Within PBEsol+DMFT, a neutral O interstitial in Ca2MnSnSe4 in P2/m, #10 (supercell size: 32 atoms) is found to have a largest local d moment surviving at long times in the paramagnet of 4.853 μ_B and a largest instantaneous d-shell magnetic moment of 4.868 μ_B.
Within r2SCAN meta-GGA, Ga-site Li in V2GaC MAX phase (1/8 substitution) is found to have a substitution energy E_sub of 1.2 eV.
Within DFT-LDA, a neutral O interstitial in Hf2IrAl8 in P4/mmm, #123 (33-site supercell, all Δμ = 0 relative to the elemental phases) (remark: doubtful: it includes the strain energy of another functional's geometry) is found to have a formation energy of -3.8 eV.
A (110) thin film of TiAu2Al (thickness: approx. 9 Å) was studied in DFT-LDA, where its total magnetic moment per atom equals 0.2 μB/atom.
The (11-20) surface of Rb2HfF6 in P-3m1 (12.2 Å film) was studied in HSE06 hybrid DFT, where its ionization potential (IP) equals 9.6 eV.
CaPd2GeP in Fmm2, #42 was studied in r2SCAN meta-GGA, where its volume equals 18 A^3/atom.
A neutral Ar interstitial in antiperovskite Rb3AuO in Pm-3m, #221 (supercell size: 40 atoms) was studied in r2SCAN meta-GGA, where its largest host-atom relaxation distance equals 0.558 angstrom.
Within r2SCAN meta-GGA, a (010) slab of Y3Ag2Si4 in C2/m, #12 (film 6.3 angstroms in thickness) is found to have a N(E) within ~0.2 eV of E_F of 0.462 states/eV per atom.
Neutral antisite Pd on the Zn sublattice (next to 1 Pd, 9 Zn and 2 Zr) in ZrPdZn11 in P-1, #2 (supercell size: 26 atoms) was studied in r2SCAN meta-GGA, where its N(E) within ~0.4 eV of E_F equals 0.324 states/eV per atom.
The neutral Se vacancy (3-fold site) in Sb3Se4 in R-3m, #166 (Se-rich environment, 49 atoms per supercell) was studied in TM (remark: doubtful: it includes the strain energy of another functional's geometry), where its formation energy equals 1.0 eV.
The (010) surface of SrTlO2Br in P21/m (8.7 Å film) was studied in LAK (remark: doubtful: it includes the strain energy of another functional's geometry), where its γ_surf equals 0.4 J m-2.
Within MACE-MPA-0 (machine-learned potential), Ag4CuIn in P3m1, #156 (remark: without LO-TO splitting) is found to have a highest optical phonon frequency at Γ of 178 1/cm.
Within HSE06+D3, an atomically thin sheet of Sn2GeS2Se4 in C2/m, #12 (layer count 2) (remark: doubtful: differences from other cells or methods may come from unequal k-meshes, smearings or other settings) is found to have a theoretical minimum direct band gap of 1.235 eV.
Nb-site Hf in Nb2MoZn in P4/mmm, #123 (1/16 substitution) was studied in DFT-LDA, where its N(E) within ~0.4 eV of E_F equals 0.583 states/eV per atom.
An atomically thin sheet of HgPtCl6 in C2/m, #12 (layer number N = 1) was studied in vdW-DF2, where its ionization potential (IP) equals 6.7 eV.
Cd substituting for Sn in rutile SnO2 in P42/mnm (1 in 8) was studied in DFT (PBEsol) (remark: doubtful: the moment doesn't fit the electron count, so bands are partly filled on this k-mesh), where its total spin moment per cell equals 1.467 μ_B and its highest spin magnetic moment among all atomic sites equals 0.187 μ_B.